First-principles data

Task: estimate the PBEsol result for F at the asymmetric 61.9° grain boundary (1 -5 5)/(-7 -1 1) (Σ17) in fluorite CoSi2 (lowest-energy solute arrangement identified, 3.96 per nm²) (remark: not checked against measurements; the solute changed the boundary's structure; a lower structure may exist).
Answer: mean segregation energy E_seg per solute atom referenced to the lowest-energy site in bulk CoSi2 (negative = favorable) -1.79 eV